Simulation summary

- RhAl in Pm-3m, randomly distributed substitutional Ni on Rh sites, 11.8 defects per 100 lattice sites, i.e. 24% of the Rh sublattice, static lattice, directionally averaged: LDA + Kubo-Greenwood on PBEsol geometries residual electrical resistivity 31.9 uOhm cm, residual electrical resistivity normalized by defect concentration 2.7 μΩ cm per % of sites
- diffusion of H toward the bulk at the Ni/Si-terminated NiSi(010) surface, axes b < a < c, the most weakly bound atom of an adsorbed layer of 10.4 H atoms/nm² (6 per cell), with the others left on the surface, from its most stable site on the surface to that up to 2.15 Å deep, no tunneling: RPBE + harmonic transition-state theory on rescaled rev-vdW-DF2 geometries and vibrations (remark: not checked against measurements) log₁₀ rate constant (s⁻¹) at 200 °C 1.4, log₁₀ rate constant (s⁻¹) at 300 °C 3.4, log₁₀ rate constant (s⁻¹) at 400 °C 4.8
- hexagonal La2O3, germanium atom occupying a lanthanum lattice site complexed with an aluminum atom occupying a lanthanum lattice site, charge -3, at a 4-fold site of O, C1 symmetry, local vibrational mode: the 2nd highest of 4, mainly a stretch of O-Al: r²SCAN (remark: its lab check passed, but had no case like this) harmonic isotopic shift on replacing ¹⁶O with ¹⁸O at a site 1.79 Å from the defect's Al -23.8 1/cm
- Au substituted at the Pd position in non-crystalline Pd80Si20, average over sites: r²SCAN (remark: not checked against measurements; a learned potential made the glass; sites were chosen for an easy hop of the host's atom) E_bind to an adjacent Pd vacancy (> 0 for attraction) 0.03 eV, migration barrier into a neighboring Pd vacancy 0.25 eV
- monoclinic ZrO2 in P2_1/c, titanium atom occupying a zirconium lattice site complexed with a gallium atom occupying a zirconium lattice site, charge 0, spin 1/2, about C1 symmetry, nucleus: O with 3 Zr at 2.05 to 2.15 Å, 2.66 Å from the atom with the most spin: HSE06 (remark: a lower, rearranged state exists) p-projected spin magnetization within the atom's PAW sphere 0.020 electrons
- gaseous NbCl5(py), name: pentachloro(pyridine)niobium: ωB97X-D3(BJ) largest Cl–Nb–N bond angle 180 degrees
- amorphous La2Si2O7 network, one He atom, at one cell's bottleneck, in a ring of 4 La and 4 O atoms, centred 1.65 Å from the nearest atom of the undisturbed glass, closest contact He to O 2.08 Å: transition-state theory on r2SCAN+rVV10 (remark: not checked against measurements; a learned potential made the glass; bonds of the glass change; uncertain by an order of magnitude or more; a real film may be far more permeable) log_10 of the 25 °C dilute-gas permeability through that cell, expressed in mol s⁻¹ m⁻¹ Pa⁻¹ -29.1, log_10 of the 200 °C dilute-gas permeability through that cell, expressed in mol s⁻¹ m⁻¹ Pa⁻¹ -23.1, log_10 of the 400 °C dilute-gas permeability through that cell, expressed in mol s⁻¹ m⁻¹ Pa⁻¹ -20.1, log_10 of the 900 °C dilute-gas permeability through that cell, expressed in mol s⁻¹ m⁻¹ Pa⁻¹ -17.1
- H segregated at the fcc Al Σ5 (210)[001] symmetric tilt GB, at interstitial sites, 1.12 atoms nm⁻² of solute: r2SCAN + Landauer transport (remark: this method missed its lab check on pure metals' clean boundaries; may not be converged) added area-specific resistance vs. the undoped boundary 0.015 fΩ m², AR 0.452 fΩ m², mean electron reflection probability 39.0 %, G/A (Landauer) 0.8621 ×10¹⁵ S/m²
- HfZrO4 in Pc, oxygen vacancy complexed with a lanthanum atom occupying a zirconium lattice site, polar orthorhombic phase, alternating Hf/Zr (001) layers, charge state -1, O site coordinated by 2 Zr (2.04–2.16 Å) and 1 Hf (2.13 Å): r²SCAN (remark: such values missed their lab check, which had only other elements; the frozen core may make Hf's shifts 10 to 20% too large) Hf 4f EB(defective) − EB(pristine) in the initial-state picture for an atom 2.8 Å from the defect centre -0.47 eV, Hf 4f EB(defective) − EB(pristine) in the initial-state picture for an atom 3.4 Å from the defect centre -0.27 eV
- the reaction SiCH3* + H* → CH4* + Si* on Si-terminated Mo5Si3(110): optB88-vdW//rev-vdW-DF2 (remark: not checked against measurements) reaction energy for separately adsorbed reactants and products 0.84 eV
- polar orthorhombic (Pca21) Hf0.5Zr0.5O2, (101) film at +1% biaxial strain, one quasi-random Hf16Zr16O64 cell, lowest unconstrained path found for polarization reversal in 32 formula units: LDA (remark: not checked against measurements; its saddle is one of uniform reversal) polarisation switching barrier 49.6 meV per formula unit
- α-Al2O3, silicon atom occupying an aluminum lattice site complexed with a carbon atom occupying an oxygen lattice site, net charge -3 e: r²SCAN O Bader charge (mean of 2 atoms, 3.0 Å from defect centre) -1.67 e, Bader atomic charge at a single Al site (distance to defect centre: 3.0 Å) 2.43 e, Bader atomic charge at a single Al site (distance to defect centre: 3.2 Å) 2.51 e, Bader atomic charge at a single O site (distance to defect centre: 3.6 Å) -1.68 e